wolframite-type ScTaO4 (110), 7.3 Å film by HSE03 (remark: doubtful: it includes the strain energy of another functional's geometry) → surface energy per unit area 1.43 J m-2
hexagonal Al6 Ca1 Pt4 [P-6m2, hexagonal], aluminum-site mercury (Hg(Al)) (5-fold site), 1 in 18 by HSE06 → density of electronic states g(E) within roughly 0.4 eV on either side of the Fermi level 0.290 states/eV per atom